DFT results

| Compound | Space group | System | Functional | Remark | Result | experiment |
|---|---|---|---|---|---|---|
| InSb2Se | - | sheet, two layers, parallel, Sb over Sb | r²SCAN+D3(BJ) | doubtful | work function 5.31 eV | - |
| NbS2 | R3m | - | HISS | - | computed band gap 0.00 eV | NbS2 (2H, P63/mmc): band gap 0 eV (a metal, no gap) |